## half-Heusler TiPtGe, ε_biax = +0.8% in the (001) plane
PBEsol results
remark: without LO-TO splitting
highest zone-center phonon frequency: 249 cm-1

## rhombohedral Cs2K2ZnP2 [R-3m]
SevenNet-0 (machine-learned potential) results
elastic constant C44: 4.96 GPa
Poisson's ratio (Hill average): 0.326
longitudinal speed of sound in a polycrystal: 2.675 km/s
transverse speed of sound in a polycrystal: 1.361 km/s
elastic Debye temperature: 131.1 K

## hexagonal AlB2N3 [P63mc], P = 8 GPa
PBEsol results
volume: 7.2 Å³/atom

## γ-TiAl
HSE06 results
remark: without LO-TO splitting
highest zone-center phonon frequency: 298 cm-1